Simulation summary

- Hf3Ti [P-6m2]: r²SCAN, from the Fermi surface mean plasma frequency 3.83 eV